Calculated properties

When MnPt2Ni4 in C2/m, No. 12 is calculated with r²SCAN, the DOS near E_F (about ±0.2 eV) is 0.810 states/eV per atom, the spin polarisation in the vicinity of the Fermi level is -62.22 % and the maximum spin magnetic moment on a single atom is 3.958 Bohr magnetons.